DFT results

When orthorhombic NiRu5W2 [Amm2, No. 38] is calculated with r²SCAN, the D(E) averaged from about 0.2 eV below to about 0.2 eV above E_F is 0.638 states/eV per atom, the arithmetic mean of the Voigt and Reuss shear moduli is 167.4 GPa, the VRH-averaged elastic modulus E is 428.4 GPa, the polycrystalline Poisson's ratio ν (Hill average) is 0.279, the aggregate compressional wave velocity V_P is 6.219 km s⁻¹ and the S-wave velocity of the polycrystalline material is 3.441 km s⁻¹.
We ran MACE-MPA-0 (machine-learned potential) on Ni4SiGe3 [Pm] (+1.5% biaxial strain in the (010) plane) and found that its energy difference ΔE with respect to the unstrained lattice is 2.097 meV/atom and its average in-plane normal stress (+ tensile, − compressive) is 1.673 GPa.
We ran rVV10 on orthorhombic C14H8ClNO2 [P212121, No. 19] (at 3 gigapascals) (remark: without LO-TO splitting) and found that its highest Γ-point phonon frequency is 3171 cm⁻¹.
When orthorhombic SnAl5Pd3Ru3 [Cmm2, No. 35] (under biaxial strain of +1% in the (001) plane) is calculated with PBEsol+DMFT, the computed energy band gap is 0.0 eV.
We ran EV93 on Ta2VO6 [P42/mnm] (+3% biaxial strain in the (001) plane) (remark: not the ground state) and found that its net magnetic moment μ is 0.3 μB per atom.
We ran HSE on tetragonal CrHfN [P4/nmm, No. 129] and found that its D(E) averaged from about 0.2 eV below to about 0.2 eV above E_F is 0.330 states/eV per atom, its arithmetic mean of the Voigt and Reuss shear moduli is 124.7 GPa, its VRH-averaged elastic modulus E is 324.1 GPa, its elastic tensor component C11 is 553.0 GPa, its elastic tensor component C12 is 183.6 GPa and its elastic tensor component C13 is 135.7 GPa.
We ran SCAN0 on HgZnSe2 [R3m] and found that its computed energy band gap is 1.5 eV.
We ran HSE on tetragonal Ag2ScMg [P4/mmm, No. 123] (in the MgYAg2 lattice) and found that its D(E) averaged from about 0.2 eV below to about 0.2 eV above E_F is 0.509 states/eV per atom and its avg. Fermi velocity v_F is 6.046 10⁵ m/s.
When tetragonal Rh5Co3 [P4/mmm, No. 123] is calculated with r²SCAN (remark: doubtful; without LO-TO splitting), the highest Γ-point phonon frequency is 248 cm⁻¹.
When MnWP2 [P63/mmc] is calculated with SevenNet-0 (machine-learned potential), the elastic tensor component C44 is 107.1 GPa, the polycrystalline Poisson's ratio ν (Hill average) is 0.408, the aggregate compressional wave velocity V_P is 4.841 km s⁻¹, the S-wave velocity of the polycrystalline material is 1.906 km s⁻¹ and the elastic Debye temperature θ_D is 273.5 K.
When monoclinic C4H9N5 [C2/c, No. 15] (under biaxial strain of -0.5% in the (001) plane) is calculated with SG4 (remark: doubtful), the directionally averaged hole effective mass (harmonic mean) is 3.571 m0.
We ran MS-B86bl on orthorhombic PdPt2Ta [Pmmn, No. 59] (under biaxial strain of +1.6% in the (001) plane) and found that its D(E) averaged from about 0.2 eV below to about 0.2 eV above E_F is 0.464 states/eV per atom.